Computed values

With r2SCAN meta-GGA, we obtain for trigonal Li2ZnGe3 (#156) a total magnetic moment per atom of 0.00 μB per atom.
With anisotropic Eliashberg theory in PBEsol, we obtain for tetragonal ZrCd (#129) a Tc obtained by solving the anisotropic Eliashberg equations of 2.1 K.
With HSE06 with spin-orbit coupling, we obtain for cubic Ba3SiO (#221) an energy gap Eg from HSE06 with spin-orbit interaction of 0.00 eV and a signed inversion gap at the HSE06 level (positive if normal, negative if inverted) of -0.23 eV.
Calculations on orthorhombic SrAgScS3 (#63) with DFT (PBEsol) yield a calculated E_gap of 1.19 eV.
Calculations on trigonal K3Sn2GeSb3 (#156) with r2SCAN+rVV10 yield a hole effective mass in the heaviest direction of 1.08 m_0, a splitting between the top two valence bands at the VBM of 0.41 eV, a minimum CB to CB+1 separation ΔE_min around the CBM of 0.92 eV, a minimum energy spacing between the highest and second-highest valence bands near the band edge of 0.24 eV, a larger of the average electron and hole effective masses of 0.36 m_0 and an electron–hole directional contrast of 68.9.
Calculations on wurtzite InSb (no spin) with r2SCAN meta-GGA yield a theoretical density of 5.58 g/cc and a crystal binding energy relative to isolated atoms of 2.71 eV/atom. When InSb (F-43m) is measured, the cohesive energy is 128 kcal/mol (four-coordinate structure). When InSb (zincblende, F-43m) is measured, the density is 5.7751 g/cm³ (300 K).
Calculations on cubic LiCa3N (#221) with r2SCAN meta-GGA yield a ρ(300 K) of 16.8 μΩ cm.
With a calculation of effective masses (r2SCAN on HSE06's structure, without spin-orbit coupling), we obtain for defect chalcopyrite HgAl2Se4 an avg. mh* of 1.63 m_0, an electron effective mass for density of states calculations of 0.21 m_0, a m*e along the lightest axis of 0.18 m_0, a heaviest principal electron mass of 0.32 m_0, a splitting between the lowest and next conduction bands at the conduction band minimum of 1.69 eV and a hole DOS mass of 7.01 m_0.
Calculations on rhombohedral Li13Pb3 (#166) with r2SCAN meta-GGA yield a theoretical density of 3.89 g/cc, a crystal binding energy relative to isolated atoms of 2.11 eV/atom and a N(EF) of 0.35 per eV per atom.
With r2SCAN+rVV10, we obtain for orthorhombic KVO3 (#57) a total magnetic moment per atom of 0.00 μB per atom.
With r2SCAN meta-GGA, we obtain for hexagonal LiSrBr3 (#194) a total magnetic moment per atom of 0.00 μB per atom.
Calculations on LaIrP (P213) with r2SCAN meta-GGA yield a total magnetic moment per atom of 0.00 μB per atom.